Crystal, Symmetry, Case, Method, Remark, Result, lab value
2H-SnS₂, -, "(0001) biaxial strain, ε = -3%", LDA (VWN), -, orientationally averaged effective hole mass (harmonic average) 0.507 m₀, -
antifluorite Li2Se, Fm-3m, at 4 GPa, WC, -, orientationally averaged effective hole mass (harmonic average) 0.537 m₀, -
zinc blende ZnSe, "F4̄3m, cubic", -, PBE+D3(BJ), -, orientationally averaged effective hole mass (harmonic average) 0.227 m₀, "hole mass = 0.6 m_e (zincblende, 300 K)"
Sc₂GaAlN₄, "R3m, rhombohedral", -, DFT-PBE, -, orientationally averaged effective hole mass (harmonic average) 0.640 m₀, -
Nowotny–Juza LiZnAs, -, -, PBEsol+D3, -, orientationally averaged effective hole mass (harmonic average) 0.133 m₀, -
InGaN₂, "P3m1, trigonal", "(0001) biaxial strain, ε = +2.4%", LDA (VWN), -, orientationally averaged effective hole mass (harmonic average) 0.143 m₀, -
InAl₃Sb₄, "R3m, rhombohedral", -, DFT-PBEsol, -, orientationally averaged effective hole mass (harmonic average) 0.138 m₀; GH 26.46 GPa; Young's modulus E in the Hill approximation 67.63 GPa; elastic modulus C11 90.62 GPa; elastic modulus C12 33.13 GPa, -
HfSiC₂, "P3m1, trigonal", +1% uniaxial deformation along [11̄00], DFT-PBEsol, doubtful, orientationally averaged effective hole mass (harmonic average) 1.104 m₀, -
AlB₂N₃, "I4̄m2, tetragonal", -, GLLB-SC, -, orientationally averaged effective hole mass (harmonic average) 0.883 m₀, -
zinc blende BP, -, +2.4% uniaxial deformation along [001], PBE+D3(BJ), -, orientationally averaged effective hole mass (harmonic average) 0.279 m₀; elastic strain energy 6.602 meV atom⁻¹; uniaxial stress σ (positive in tension) 7.803 GPa, -
PbFI, P4/nmm, -, rev-vdW-DF2, -, orientationally averaged effective hole mass (harmonic average) 0.804 m₀, -
Al₂PSb, "P4̄m2, tetragonal", -, SCAN, -, orientationally averaged effective hole mass (harmonic average) 0.253 m₀, -